crystal & symmetry & case & method & remark & result \\
\hline
BaY2Te4 & Pnma, no. 62 & native Te interstitial, under the most favorable growth conditions for the defect & r2SCAN+rVV10 with HSE06 band edges & further charges may be stable & defect formation energy with E_F halfway between the VBM and CBM 1.34 eV \\
clinopyroxene NaGe2VO6(110) slab & - & top layer O, then VO & r2SCAN+U & - & m_loc of the uppermost V sites 1.45 μ_B \\